DFT results

| Formula | Space group | System | Theory | Remark | Result |
|---|---|---|---|---|---|
| SnGe | P-6m2 | -0.75% uniaxial strain along [0001] | optB86b-vdW | - | density of states within about 0.2 eV of the Fermi level 0.048 states/eV per atom |
| Zn2MnI6 | P-31m, trigonal | - | LDA | - | calculated band gap 0.80 eV |
| Mg4MnSe2Te3 | Imm2, orthorhombic | - | HSE | not the ground state | calculated band gap 2.44 eV |
| TiZnBi | I4/mmm | +3.6% shear strain between [110] and [001] | OFR2 | - | density of states within about 0.2 eV of the Fermi level 0.616 states/eV per atom |
| TaNb2SiC4 | P3m1 | - | BEEF-vdW | - | formation energy 0.04 eV/atom |
| BaAuSn | P63/mmc | - | GGA-PBEsol | without LO-TO splitting | highest zone-center phonon frequency 155 cm-1 |
| ZrCuIn | P6_3mc, hexagonal | - | HSE | - | volume 19.1 Å³/atom |
| IrNiCu | I4mm, tetragonal | - | r²SCAN | - | volume 12.2 Å³/atom |
| Sn5SSe2Te2 | R-3m, rhombohedral | on the lattice of Pb5SSe2Te2 | HSE | - | calculated smallest direct gap 0.209 eV |
| Ag3TaS3Te | R3m, rhombohedral | - | GGA-PBEsol | - | bulk modulus 27 GPa |
| CoPd7 | Fm-3m, cubic | - | PBEsol+SOC | doubtful | net magnetic moment 0.56 μB/atom |
| ScNi4Ga | Cmmm, orthorhombic | - | GGA-PBEsol | - | phonon-limited resistivity at 300 K 14.3 μΩ cm |